Computed values

OFR2 run on HfTaV2C4 [C2/m] (remark: doubtful: it includes the strain energy of another functional's geometry) finished: E_f = -0.7 eV/atom
BLYP run on Co-Al compound Co₂Al₃ [I4/mmm] (remark: doubtful: it includes the strain energy of another functional's geometry) finished: E_f = -0.4 eV/atom
GGA-PBEsol run on Ba2PbBi2 [Ibam] finished: E_f = -0.6 eV/atom
PET-OMat-S (machine-learned potential) run on La-Ni-Ga compound LaNiGa₃ [I4mm] finished: E_f = -0.6 eV/atom
GGA-PBEsol run on CrRuFe2P4 [Pm] finished: E_f = -0.7 eV/atom
LDA run on CO (carbon monoxide) [F4̄3m] finished: E_f = 2.1 eV/atom
OFR2 run on Co-Pt-Ni compound CoPt₂Ni₅ [Cmmm] (remark: doubtful: it includes the strain energy of another functional's geometry) finished: E_f = -0.1 eV/atom
HSE06+D3(BJ) run on OF₂ (oxygen difluoride) [Pnma] (remark: doubtful: it includes the strain energy of another functional's geometry) finished: E_f = 0.1 eV/atom